Computed values

Calculations on TaAlCo3Ni (R3m) with EAM (force field) yield a lowest q = 0 optical phonon frequency ν_opt (minus sign if imaginary) of 39.65 cm^-1. Calculations on As₅S₃SbSe₆ (#8) (-3% uniaxial deformation along [100]) with LMBJ yield a computed minimum direct band gap of 0.825 eV. Calculations on CaSb₂Sc (#139) with DFT (PBEsol) yield a stiffness matrix element C33 of 62.92 GPa, a stiffness matrix element C44 of 25.99 GPa, a Poisson's ratio (Voigt–Reuss–Hill average) of 0.261, a polycrystalline P-wave velocity of 3.719 km/s, a polycrystalline transverse sound velocity of 2.116 km/s and a Debye characteristic temperature from elastic data of 233.3 K. Calculations on Ge₂H₂S₃ (#148) with rev-vdW-DF2 yield a computed VBM–CBM gap of 1.98 eV.